First-principles data

With WC, we obtain for trigonal CaB2O3F2 (P31m) (in the unit cell of SrB2O3F2) a directional harmonic mean hole mass ⟨1/mh*⟩⁻¹ of 1.737 m₀. With LDA, we obtain for monoclinic Al8P5As3 (Pm) a directional harmonic mean hole mass ⟨1/mh*⟩⁻¹ of 0.308 m₀. Calculations on triclinic CsRbP2O5 (P1) with WC (remark: doubtful) yield a directional harmonic mean hole mass ⟨1/mh*⟩⁻¹ of 6.223 m₀. With PBEsol, we obtain for orthorhombic SrB2S4 (Cccm) (remark: doubtful) a directional harmonic mean hole mass ⟨1/mh*⟩⁻¹ of 0.697 m₀.